We ran vdW-DF-cx on an ordered Mg0.5Zn0.5Se(100) slab (#31) (4.1 Å thick layer) and found that its electron affinity is 3.1 eV.

When a ZnSr2O3(001) slab (#15) (17.7 Å thick layer) is calculated with r²SCAN, the electron affinity is 1.9 eV.

We ran rev-vdW-DF2 on a freestanding sheet of PbIn2F4 (#139) (layer count 4) and found that its electron affinity is 3.6 eV.

When the (010) surface of K2Cd3SnP4 (Cm) (4.3 Å film) is calculated with optB88-vdW, the electron affinity is 2.6 eV.

When a KHI2(100) slab (#140) (7.9 Å thick layer) is calculated with PBEsol, the electron affinity is 2.2 eV.

When a TlO4Br(001) slab (#62) (7.6 Å thick layer) is calculated with LDA, the electron affinity is 5.1 eV.

When a SnO2(001) slab (#227) (9.0 Å thick layer) is calculated with LDA, the electron affinity is 5.6 eV. Measurements on SnO2 (P42/mnm) find an electron affinity of 4.8 eV.

When a freestanding sheet of Bi2STeI2 (#6) (layer count 3) is calculated with HSE06+D3 (remark: doubtful), the electron affinity is 5.4 eV.

When a freestanding sheet of InS (#166) (1 layer thick) is calculated with LDA, the electron affinity is 4.9 eV.

We ran AM05 on an AgBaSF(100) slab (#129) (12.6 Å thick layer) and found that its electron affinity is 2.2 eV.

We ran r2SCAN+D4 on an ordered Ga0.2Al0.8As(100) slab (#119) (6.0 Å thick layer) and found that its electron affinity is 4.9 eV.

We ran HSEsol+SOC on a freestanding sheet of Pt3Hf2S7Se3 (#8) (1 layer thick) and found that its electron affinity is 4.5 eV.

We ran HISS+SOC on a MgRb2HF3(100) slab (#71) (4.0 Å thick layer) and found that its electron affinity is 0.5 eV.

When the (100) surface of Cd2SeTe (P4/nmm) (4.2 Å film) is calculated with SCAN+rVV10, the electron affinity is 4.1 eV.

We ran PBEsol on a (110) thin film of LiCl (t ≈ 12 Å, outermost Li atoms replaced with Cu) and found that its electron affinity is 4.0 eV.

We ran TM on a (001) thin film of PtN2 (t ≈ 12 Å, outermost N atoms replaced with Sb) and found that its electron affinity is 3.8 eV.

When a CdBe4Te5(100) slab (#119) (6.1 Å thick layer) is calculated with r²SCAN, the electron affinity is 4.0 eV.

When an AlCd2AgO4(100) slab (#121) (12.6 Å thick layer) is calculated with LDA, the electron affinity is 6.7 eV.

We ran rev-vdW-DF2 on a freestanding sheet of NiO2 (#186) (layer count 4) and found that its electron affinity is 7.3 eV.

When the (100) surface of Li2CdSiS4 (I-4) (14.0 Å film) is calculated with HISS, the electron affinity is 2.5 eV.

When an AuO(001) slab (#15) (5.1 Å thick layer) is calculated with mBEEF, the electron affinity is 6.2 eV.

We ran HSEsol on a freestanding sheet of SnBr2 (#164) (1 layer thick) and found that its electron affinity is 4.1 eV.

When a (11-20) thin film of LuFrS2 (thickness t ≈ 8 Å (ordered-cell indices), K substitution at the outermost Fr sites) is calculated with PBEsol, the electron affinity is 2.3 eV.

When an IrSiTe(010) slab (#14) (12.5 Å thick layer) is calculated with LDA, the electron affinity is 5.0 eV.

When a VTiO4(110) slab (#20) (4.6 Å thick layer) is calculated with r²SCAN, the electron affinity is 5.3 eV.

When a sheet of W2SeTe3 (Pmc21) (2 layers) is calculated with HSE06 (remark: doubtful), the electron affinity is 3.4 eV.

When a (11-20) thin film of HfLa2MgO6 (t ≈ 11 Å, outermost O atoms replaced with Se) is calculated with PBEsol, the electron affinity is 4.1 eV.

When a ZnCdMg2S4(010) slab (#8) (4.0 Å thick layer) is calculated with r²SCAN, the electron affinity is 3.1 eV.

When a 2H-CuYO2(11-20) slab (#194) (5.3 Å thick layer) is calculated with PBEsol, the electron affinity is 2.0 eV.

We ran SCAN+rVV10 on an Al2BAs3(100) slab (#119) (3.8 Å thick layer) and found that its electron affinity is 3.8 eV.

We ran LDA on a sheet of ZrSn4S10 (C2/m) (1 layer) and found that its electron affinity is 6.0 eV.

We ran PBEsol on a CaSrNI(11-20) slab (#166) (3.9 Å thick layer) and found that its electron affinity is 1.9 eV.